At the RPBE level, A15 Mo3Pt (slab: large) shows a DFT-RPBE ΔΔE_ads(N − O) of -0.11 eV.